DFT results

- Y-Ag-Au compound Y₂AgAu₆ (space group C2/m): DFT-r2SCAN Im ε_inter at ħω = 0.5 eV 58, Im ε_inter at ħω = 0.75 eV 41, Im ε_inter at ħω = 1 eV 31, Im ε_inter at ħω = 1.25 eV 25, Im ε_inter at ħω = 1.5 eV 18, Im ε_inter at ħω = 2 eV 13
- Rb₂TlTeS (space group P2₁/m): r²SCAN+rVV10 plasma energy 2.68 eV, RMS Fermi velocity 9.09 ×10⁵ m/s, ρ·λ 62.0 ×10⁻¹⁶ Ω m², smallest principal plasma frequency 0.12 eV, highest plasma frequency ωp in any direction 4.64 eV, resistivity × MFP along the best axis 20.8 ×10⁻¹⁶ Ω m²